First-principles data

1. otherwise clean Si(001)-2×1, with one Ge atom just under the site, reaction SiH2Cl* → SiH2* + Cl* (decomposition of an adsorbed fragment; the group's Cl moves to a surface Si atom that is three or more bonds from its site, and its Si atom bonds to a surface Si atom that is two bonds from its site) at the two atoms of one dimer (Si-SiH2Cl and Si-Cl), 2.36 nm² cell: r²SCAN+rVV10 (remark: a state with two lone dangling bonds may have a lower, spin-polarized form) bond distance of the new Cl-Si bond in the product state 2.08 Å, r(Si-Si), bond formed, in the product geometry 2.40 Å
2. otherwise bare Si(001)-(2×1) strained +1.5% in plane, reaction SiH2Cl* → SiH2* + Cl* (decomposition of an adsorbed fragment; the group's Cl moves to a surface Si atom that is three or more bonds from its site, and its Si atom bonds to a surface Si atom that is two bonds from its site) at the two atoms of one dimer (Si-SiH2Cl and Si-Cl), surface cell area 2.44 nm²: r²SCAN+rVV10 (remark: a bare dimer is flat rather than buckled in some state; on this stretched face a flat dimer may be lower; the path was followed in a higher electronic state) bond distance of the new Cl-Si bond in the product state 2.08 Å, r(Si-Si), bond formed, in the product geometry 2.41 Å
3. β-Si3N4(0001) surface terminated with 6.0 F and 6.0 NH per nm², ligand transfer F* + SiCl4 → Cl* + SiFCl3, which hands Cl to a top Si atom (originally bonded to 3 N and 1 F), surface unit cell of 1.50 nm²: r²SCAN+rVV10 Cl-Si distance of the newly formed bond in the product 2.07 Å
4. dehydrated a-SiO2 (1.4 free OH nm⁻², strained and exposed Si), reaction SiCl4 → SiCl3* + Cl*, 1.45 nm² surface unit cell: r²SCAN+rVV10 (remark: one patch of a glass that a learned potential made; the slab has a lower form) product-state length of the newly formed Cl–Si bond 2.03 Å, product-state length of the newly formed Si–O bond 1.60 Å